clean (10-10) surface of AlN, reaction N2H4(g) → N2H3* + H* (dissociative adsorption; N2H3 goes to the Al atom and H to the N atom) at two top atoms that face each other across a trough (bare Al and bare N), 1.23 nm² cell by r2SCAN+rVV10 (remark: its k-points omit Γ, so the gap may be too wide) => vacuum-aligned highest occupied eigenvalue of the initial slab -5.83 eV, slab ε_LUMO referenced to the vacuum level (before reaction) -2.42 eV
one Cd atom on free-standing monolayer 1H-MoTe2 with O in place of one Te of the upper face, at the transition state for passing through by r2SCAN+rVV10 => out-of-plane position relative to the sheet centre plane -2.53 Å, electrons lost by Cd according to Bader charge analysis 0.42 e, Hirshfeld magnetic moment of Cd 0.05 Bohr magnetons, net spin moment 0.0 Bohr magnetons, minimum Cd–Te distance 2.63 Å, minimum Cd–Mo distance 3.17 Å
rock-salt magnesia, interstitial H atom adjacent to a Li-for-Mg substitution, charge -1, spin 1/2, about C3v symmetry, nucleus: H with 1 Li at 1.69 Å, 3 O at 1.90 Å and 3 Mg at 1.97 Å, part of the defect and with the most spin by HSE06 (remark: this charge is never the stable one) => ¹H A-tensor principal component of least magnitude 1191 MHz, ¹H A-tensor principal component of second-largest magnitude 1191 MHz, ¹H A-tensor principal component of greatest magnitude 1212 MHz
platinum (Fm-3m), step edge parallel to [011] between (100) terraces, unreconstructed, one layer high, from the vicinal (3 -1 1) surface with terraces 4.2 Å wide, for the Pt atom with 10 neighbours within 3.32 Å by PBEsol => outward relaxation perpendicular to the vicinal surface relative to the bulk-terminated position 0.12 Å, average bond length change relative to bulk 0.2 %, centre of the occupied d band (εd − EF) -2.99 eV
CH3C* → CH3* + C* on Al-terminated Ni2Al3(10-11) by rev-vdW-DF2 => stretched C–C distance of the dissociating bond in the transition state 2.23 Å, absolute value of the transition-state imaginary frequency, frozen slab 483 cm⁻¹, Bader charge on the adsorbate in the transition state (net) -2.73 e, zero-point energy contribution to the forward activation barrier -0.10 eV
amorphous In-Ga-Zn-O (In:Ga:Zn = 3:2:1), Ga atom (with a share of the trapped electrons; neighbours O at 1.94, 2.00, 2.05 and 2.10 Å; nearest metal In at 2.64 Å; 1.66 Å from the defect) at an O vacancy with one H 2.9 Å away (charge -1; as H on metal; the missing O was bonded to 1 In, 1 Ga and 2 Zn; the metals nearest to the vacant site are Ga at 1.7 Å, In at 1.9 Å, Zn at 2.2 Å, Zn at 2.3 Å and In at 3.6 Å) by r2SCAN (remark: not checked against measurements; a learned potential made the glass; it may ionize in a larger cell; metals trap two of the electrons, and in HSE06 such forms are almost never as stable as charge +1; without the cell's charged background, about 0.2 eV higher per unit of positive charge; with the core hole its sign may differ) => initial-state contribution to the Ga 1s binding energy shift from the average over Ga atoms in the defect-free film 0.69 eV, defect-induced initial-state shift in the Ga 1s binding energy of the same atom 0.22 eV
beta-silicon nitride, Mg-for-Si substitution adjacent to a Hf-for-Si substitution, charge 0, atom: Hf with 5 N at 1.87 to 2.86 Å, part of the defect by PBEsol ΔSCF on r2SCAN geometries (remark: such values missed their lab check, which had only other elements; the frozen core may make Hf's shifts 10 to 20% too large) => Hf 4f binding energy minus that of hafnium substituting for silicon in charge state 0 -0.20 eV
free-standing (111) slab of polar orthorhombic (Pca21) HfO2 with 6 cation layers, polar axis c, 1×2 cell, with 2 × (OH⁻ added on the positive face and H⁺ added on the negative face), doped with 2 Al for Hf and 1 O vacancy per 90 Å² cell, dopants in the outermost cation layer at the polarization's negative face by r2SCAN+rVV10 (remark: this method missed its lab check; includes a lasting rearrangement of the host) => Al segregation energy with respect to the middle of the slab (negative values favor segregation) -1.167 eV per Al
bare α-Al2O3(0001), C atom (bonded to 3 H and C; C-C 1.54 Å) of intact adsorbed Ta(NtBu)(NEt2)3, coverage 0.73 per nm² by r2SCAN ΔSCF on r2SCAN+rVV10 geometries (remark: its lab check passed, but had no case like this; partly dissociated, with a bond stretched by over 18%) => C 1s BE (vs. E_vac of the adsorbate-free surface, one-point calibration to experiment) 290.43 eV
vacant N site near the junction of Si2N2O with the (001) surface of Si, 0.2 Å into the Si from interface 1 by HISS (remark: one site in one model; the defect moves or rebonds away from this site; the same calculation in HSE06 missed its lab check) => defect level (+1/0) above EV of silicon 0.81 eV
clean rutile SnO2(110) slab, ordered monolayer of the sulfonic acid C18H38O3S (R-SO3H → RSO3* + H*, R = octadecyl, H* on a surface anion) by optB88-vdW on rev-vdW-DF2 geometries (remark: this kind of calculation missed its lab check; sensitive to the slab's thickness; at one density or more, not every molecule is bonded to the surface) => optimal packing density among 2.33, 3.11 and 4.66 (lowest energy per molecule) 2.33 molecules/nm²
O-doped 2H-MoSe2 (P63/mmc, 6.25% of Se sites substituted, 2.0×10²¹ cm⁻³), bulk layered crystal, periodic array of neutral dopants, at the undoped r2SCAN+rVV10 lattice, no spin-orbit coupling by r2SCAN on r2SCAN+rVV10 geometries (remark: the same calculation in HSE06 missed its lab check; other states lie between the host-like edges) => calculated Δ(EC − EV) on doping for the host-like band edges -0.054 eV
gaseous SbMe2(NEt2), name: (diethylamido)dimethylantimony by binary-encounter-Bethe (BEB) theory on G0W0 levels//ωB97X-D3(BJ) (remark: this method missed its lab check) => total electron ionization (EI) cross-section maximum 26.2 Å²
Os-Al compound OsAl (Pm-3m), interstitial Ar atom, most stable site, Ar next to 4 Al and 2 Os, host Os displaced off the lattice sites, Ar taken from Ar gas by r2SCAN (remark: not checked against measurements; the small cell strains the interstitial, raising its energy) => dissolution energy neglecting zero-point vibrations 12.53 eV, E_sol (with ZPE) 12.58 eV
alpha-cristobalite SiO2 (101) surface carrying 4.9 × 10¹⁴ single silanols/cm², band of the Si-O stretch of OH bonded to Hf and Si (one mode per cell) at the reacting site before the step O-HfCl(OH)2* + H2O → O-Hf(OH)3* + HCl (earlier: HfCl4 binds at O-H and loses Cl as HCl, then H2O replaces the grafted group's Cl with OH, releasing HCl (twice)), 1.6 nm² cell by rev-vdW-DF2 => average length of the stretching bonds 1.687 Å
layer of atomic O on the Mo/Si-terminated tetragonal MoSi2(110) surface, 9.3 O atoms/nm² by r2SCAN+rVV10 on rescaled rev-vdW-DF2 geometries (remark: the same calculation in rev-vdW-DF2 missed its lab check on pure metals) => average O adsorption energy referenced to gaseous H2O less H2, negative if exothermic -0.85 eV
the gas-phase dissociative electron attachment e⁻ + BMe3(NHMe2) → BMe2(NHMe2) + CH3⁻ by r2SCAN-D4//ωB97X-D3(BJ) (remark: not checked against measurements) => thermochemical threshold at 0 K 3.83 eV
GeH4 adsorbed on aminated monoclinic HfO2(001), with 3.8 bridging NH2 and 3.8 bridging OH per nm², coverage 0.95 per nm², intact by RPBE-D3//r2SCAN+rVV10 (remark: not checked against measurements; the surface is metastable, as it has a lower form) => adsorption energy, defined as E(adsorbate/surface) − E(surface) − E(free adsorbate) -0.33 eV
adsorbed Sn monomer on fully F-capped Si(111) (one F per topmost Si) by r2SCAN+rVV10 (remark: a lower site may have been missed; the adatom is metastable, as it's lower once it enters or rearranges the surface; an idealized termination) => nearest-neighbor F distance at the lowest-energy site 2.38 Å, vertical distance above the outermost atom of the clean surface, at the minimum-energy site 0.90 Å, Hirshfeld spin moment (absolute value) of the adsorbed atom at its global-minimum adsorption site 0.00 Bohr magnetons
TiSi (Pnma), Ni on Ti's site, rich limits set by the pure elements or spontaneous vacancies, ignoring other compounds by r2SCAN (remark: not checked against measurements) => solution energy of Ni under Ti-rich conditions, relative to bulk Ni 2.49 eV, solution energy of Ni under Si-rich conditions, relative to bulk Ni 0.88 eV
CH3C(C)NC adsorbed on Al/Co-terminated CoAl(110) precovered with 2.2 I per nm², 0.91 nm² cell by r2SCAN+rVV10//rev-vdW-DF2 (remark: the same calculation in rev-vdW-DF2 missed its lab check on clean surfaces; the energy of spin polarization is rev-vdW-DF2's; the slab's lower magnetic state isn't used) => formation energy w.r.t. CH4(g) + NH3(g) + H2(g) 5.06 eV
fluorinated (111) facet of bixbyite In2O3 carrying 3.4 F per square nanometre, ligand transfer F* + Zn(CH3)2 → CH3* + ZnF(CH3), which hands CH3 to a top In atom (originally bonded to 3 O and 3 F), 1.78 nm² cell by r2SCAN+rVV10 (remark: this method missed its lab check on barriers; a higher saddle may lie on the way; the barrier may be largely the molecule's release from another site) => relative energy of the transition state, with the separated reactants as zero 0.18 eV, reverse activation barrier relative to the adsorbed products 0.86 eV
the sixth intermediate in the aqueous cleavage of the Si-N bond of Si(NH2)2(OH)-NHSiH3 (a cluster model of silicon nitride) by HF, 6 further explicit waters, etchant at 1 mol/L, associative path; at this point: adduct by B3LYP-D4/C-PCM => internuclear distance of the scissile Si–N bond to the leaving group 2.047 Å, Si-F bond length (entering group) 1.743 Å, angle between the newly formed bond and the leaving-group bond 83 degrees
In-Ga-O in the amorphous phase (In:Ga at. ratio 1:5), Ga atom (neighbours O at 1.82, 1.86 and 2.01 Å; H at 1.52 Å; nearest metal Ga at 2.97 Å; 1.52 Å from the defect) at interstitial H (charge -1; as H on metal; nearest metals Ga at 1.5 Å, Ga at 2.2 Å, Ga at 2.6 Å, Ga at 3.2 Å and Ga at 3.3 Å) by LAK ΔSCF on r2SCAN geometries (remark: not checked against measurements; a learned potential made the glass; usually not the lowest form at this charge; without the cell's charged background, about 0.2 eV higher per unit of positive charge) => Ga 2p XPS binding energy shift vs. the mean over Ga atoms in the defect-free film -0.55 eV